Simulation summary

crystal; symmetry; case; theory; calculated electronic band gap [eV]
zirconium gallium nitride Zr3GaN; Cmcm; ε = +2% along [001], all other strain components zero; GGA-PBEsol; 0.0
SrIr3Ga2 intermetallic; P6/mmm; [1-100]–[11-20] shear strain: +3.38%; GGA-PBEsol; 0.0
C10H10Cl4N2Pt; C2/m; at 6 GPa; HSE06+D3(BJ); 2.2
HfSeI2; R3m; -; RS-DDH; 2.7
ordered AgSn0.5Ge0.5SiP3; P1; P1 ordering, 57% unlike pairs; GGA-PBEsol; 0.0
TiFe2In; P4/mmm; spins parallel; HSE; 0.0
manganese copper silicide MnCuSi2; P21; -; PBEsol+DMFT; 0.0
calcium niobium oxide Ca4Nb2O9; P63/m; -; LC-ωPBE; 11.3